r2SCAN run on Y₅Tl₄In (space group No. 123) finished: net spin moment μ_S from a spin-orbit calculation = 0.07 μB per formula unit
r2SCAN run on Y6PtIn2 (space group P-62m) finished: density of states at the Fermi level = 0.66 per eV per atom
r2SCAN shifted to the HSE06 gap run on Cm₂Ti₂O₅S₂ (space group No. 139) finished: n_o(589 nm) = 2.61, refractive index along the c axis at 589 nm = 2.62
r2SCAN run on Pd₅Au₂Te (space group No. 139) finished: ρλ product along the least favorable axis = 11.8 ×10⁻¹⁶ Ω m²
r2SCAN+U run on MnO(PO4) (space group C2/c) finished: Pugh's ductility index (B/G) = 1.56, longitudinal sound velocity = 6.71 km s⁻¹, v_t = 3.94 km s⁻¹, average speed of sound = 4.37 km s⁻¹, Debye temperature θ_D = 585 K, κ_ph,min = 1.6 W/(m K)
r2SCAN run on Pb₃RuO₇ (space group No. 65) finished: Pb 6s projected DOS at the Fermi level (states/eV per Pb atom) = 0.11, Pb 6p projected DOS at the Fermi level (states/eV per Pb atom) = 0.024, Ru 4d projected DOS at the Fermi level (states/eV per Ru atom) = 0.64, O 2p projected DOS at the Fermi level (states/eV per O atom) = 0.11
r2SCAN run on CuBF₄ (space group No. 14) finished: electron mass parallel to the b-axis = 1.0 m0, electron mass parallel to the a-axis = 1.1 m0, effective electron mass along c* = 1.5 m0
r2SCAN run on LaFeGe₂ (space group No. 2) finished: modulus of rigidity = 42.6 GPa, Young's modulus = 109 GPa, Poisson ratio = 0.28, crystal density = 6.97 g/cc, bulk modulus −V(∂P/∂V) = 84.5 GPa, A^U = 0.36
r2SCAN + SOC run on Cs₃NaSe₂ (space group No. 72) finished: spin splitting of the valence band = 0.00 meV, spin-splitting parameter α of the valence band = 0.00 eV Å, spin splitting of the conduction band = 0.00 meV, SOC-induced spin-splitting parameter α (conduction band) = 0.00 eV Å
r2SCAN+rVV10 run on Rb₂PbSbH (space group No. 11) finished: energy above hull (E_hull) = 68 meV/atom, E_coh per atom = 2.28 eV per atom, crystal density = 4.30 g/cc, ΔH_f (incl. SOC) = -0.297 eV per atom
r2SCAN+rVV10 run on HgF (space group No. 139) finished: energy above hull (E_hull) = 0.0 meV/atom, E_coh per atom = 2.19 eV per atom, crystal density = 10.26 g/cc, ΔH_f (incl. SOC) = -1.361 eV per atom; vs experimental value: density 8.73 g/cm³ (given as specific gravity), formation enthalpy -485.34 kJ/mol for Hg2F2 (298 K)
r2SCAN run on Ba₆RhPd₂Au (space group No. 146) finished: crystal density = 5.56 g/cc
r2SCAN run on LaThVN₄ (space group No. 63) finished: V–N nearest-neighbor distance = 1.83 Å, Th–N nearest-neighbor distance = 2.28 Å, La–N nearest-neighbor distance = 2.59 Å
r2SCAN+rVV10 run on Y₈Bi₃SbTe₄ (space group No. 166) finished: Te 5p projected DOS at the Fermi level (states/eV per Te atom) = 0.070
r2SCAN+rVV10 run on Rb₃Ce₂HoS₆ (space group No. 12) finished: CBM effective mass = 1.10 m0
r2SCAN+rVV10 shifted to the HSE06 gap run on CsCoZrSe3 (space group P21/m) finished: real part of the refractive index at 589 nm with the electric field 25° off the a axis = 2.67, refractive index n along [010] at λ = 589 nm = 3.18, refractive index n for 589 nm light polarised at 51° to the c axis = 3.57